Within PBEsol on r²SCAN geometries, the Ni_B defect in hexagonal tantalum diboride (space group P6/mmm) (remark: not checked against measurements) is found to have a defect formation energy of dissolved Ni, chemical potentials fixed by bulk Ni and bulk B of -0.52 eV.
Within RPBE on r²SCAN geometries, Sn on N's site in NbN (space group P-6m2) (rich limits set by the pure elements or spontaneous vacancies, ignoring other compounds) (remark: not checked against measurements) is found to have a Sn impurity formation energy in the Nb-rich limit, referenced to bulk Sn of 8.41 eV and a Sn impurity formation energy in the N-rich limit, referenced to bulk Sn of 10.32 eV.
The Fe_B defect in hexagonal zirconium diboride (space group P6/mmm) (rich limits set by the pure elements or spontaneous vacancies, ignoring other compounds) was studied in RPBE on r²SCAN geometries (remark: not checked against measurements; may not be converged with the cell's size), where its Fe impurity formation energy in the Zr-rich limit, referenced to bulk Fe equals 2.45 eV and its Fe impurity formation energy in the B-rich limit, referenced to bulk Fe equals 3.95 eV.
Within PBE0-D3(BJ) on r²SCAN+rVV10 geometries, one He atom in Si52N56H16 model of Si-rich a-SiN:H with 13% hydrogen content (at one cell's lowest site, centred 2.15 Å from the nearest atom of the undisturbed glass, closest contact He to H 2.19 Å) (remark: not checked against measurements; the glass is a bond-switching model) is found to have a solution energy (relative to the free gas, negative if bound) of -0.01 eV.
Interstitial Cd in HfN (space group Fm-3m) was studied in PBEsol on r²SCAN geometries (remark: not checked against measurements; it pushes an atom of N off its site), where its heat of solution of Cd from bulk cadmium equals 12.32 eV.
an added La atom in a-GeO2 (charge +2, Fermi level at mid-gap, mean over cells' lowest sites) was studied in r²SCAN (remark: not checked against measurements; a learned potential made the glass; an electronic state is unsure), where its insertion energy relative to bulk La equals -5.61 eV and its solution energy relative to a free La atom equals -9.53 eV.
Within r²SCAN, an interstitial Ir in phosphosilicate glass, one P to every eight Si (charge +2, Fermi level at mid-gap, mean over cells' lowest sites) (remark: not checked against measurements; the glass is a bond-switching model) is found to have an insertion energy relative to bulk Ir of 6.87 eV and a solution energy relative to a free Ir atom of -0.24 eV.
Within r²SCAN, the Mo_Zr defect in cubic zirconium monocarbide (space group Fm-3m) (rich limits set by the pure elements or spontaneous vacancies, ignoring other compounds) (remark: not checked against measurements) is found to have a Mo impurity formation energy in the Zr-rich limit, referenced to bulk Mo of 1.17 eV and a Mo impurity formation energy in the C-rich limit, referenced to bulk Mo of 0.03 eV.